{"compound": "gaseous SiCl3(NHMe)", "system": "name: trichloro(methylamino)silane", "method": "CCSD(T)//ωB97X-D3(BJ)", "remark": "not checked against measurements", "vertical ionization energy [eV]": 9.91, "adiabatic ionization energy (AIE) [eV]": 9.25, "adiabatic electron affinity (AEA) [eV]": 0.22, "VDE (anion) [eV]": 2.45}
{"compound": "Si DB (three C back bonds) with the DB atom replaced by Sb near the interface of SiO2 on the (0001) and (000-1) faces of 4H-SiC", "system": "d = 0.8 Å into 4H-SiC, interface 1: SiO2/Si-face 4H-SiC(0001)", "method": "DFT-HSE06", "remark": "one site in one model; not checked against measurements", "passivation reaction energy (negative if exothermic) exchanging atoms with rhombohedral Sb and Si (Fermi level at mid-gap of 4H-SiC) [eV]": 1.08}
{"compound": "hydroxylated α-Al2O3(0001), with 15.3 bridging OH per nm²", "system": "surface O atom (bonded to H, and to Sn of the adsorbate; 3.2 Å above the adsorbate-free surface's top heavy atom) beside reacted SnF4 (split into F3HOSn (with OH from the slab, on O) and F (on Al)), coverage 0.73 per nm²", "method": "HSE06 ΔSCF on r²SCAN+rVV10 geometries", "remark": "its lab check passed, but had no case like this; other products may be lower; less sure, as electrons probably drifted into a level that the hole pulls down", "O 1s binding energy (referenced to the vacuum level of the adsorbate-free surface, calibrated to one measured line) [eV]": 536.42, "ΔBE(O 1s) vs. the substrate peak [eV]": 2.26}
{"compound": "added oxygen atom in amorphous Ti42Si8N50", "system": "in one cell, at the highest saddle of the easiest endless path, with nearby atoms Ti 1.88, Ti 2.02, Si 2.25 Å away", "method": "DFT-r2SCAN", "remark": "a learned potential made the glass", "Bader atomic charge q(O) [e]": -1.26, "approximate V̄_O per atom [Å³]": 3.0, "largest displacement of any host atom (here N) [Å]": 3.01}
{"compound": "clean Ru(0001)", "system": "Si atom (bonded to C and 3 Cl) of intact adsorbed Si(nPr)Cl3, coverage = 0.99/nm2", "method": "r²SCAN ΔSCF on r²SCAN+rVV10 geometries", "remark": "not checked against measurements; at best metastable, as a reacted form is lower", "core-level Si 2p3/2 binding-energy shift (relative to Si bonded to C and 3 Cl in gaseous Si(nPr)Cl3, after adding the adsorbate-free surface's work function) [eV]": -1.06, "initial-state part of the Si 2p3/2 shift (relative to Si bonded to C and 3 Cl in gaseous Si(nPr)Cl3, after adding the adsorbate-free surface's work function) [eV]": 1.38, "final-state (screening) part of the Si 2p3/2 shift (relative to Si bonded to C and 3 Cl in gaseous Si(nPr)Cl3, after adding the adsorbate-free surface's work function) [eV]": -2.44}
{"compound": "formation of HfCl(OH)3 and Ti(OH)4 from HCl and Ti(OH)3(OHf(OH)3) in an aqueous medium", "system": "in pure water, 1 M undissociated molecules, continuum solvation only", "method": "r²SCAN-D4/SMD//B3LYP-D4", "remark": "checked against only a few measurements", "ΔrG(25 °C) [kJ/mol]": -27.7}
{"compound": "H3PO4-facilitated splitting of the Si–N linkage of Si(NH2)2(OH)-NHSiH3 (a molecular model of silicon nitride) by water in aqueous media", "system": "3 extra explicit H2O, [etchant] = 1 M, associative pathway", "method": "ωB97M-V/SMD//B3LYP-D4", "remark": "this method missed its lab check; probably overstates the barrier, as another protonated group would leave first; ωB97M-V's Si-N barriers are far below those from measured etch rates", "maximum Gibbs energy rise from the reactants or any minimum to a later transition state at 25 °C [kJ/mol]": 47.5, "common logarithm of the transition-state theory (TST) rate per bond per second in 1 molar etchant at 25 °C": 4.5}
{"compound": "alpha-quartz SiO2", "space_group": "P3221", "system": "As on Si's site next to Mg on Si's site, charge 0, spin 1/2, about C1 symmetry, nucleus: Si with 4 O at 1.61 Å, 1.61 Å from the atom with the most spin", "method": "DFT-HSE06", "remark": "HSE06, which gave the structure, may spread the hole too far; the isotropic part lacks core polarization", "isotropic HFCC of ²⁹Si [MHz]": 23.5, "A_dip(²⁹Si) (A∥ = A_iso + 2A_dip) [MHz]": 0.72}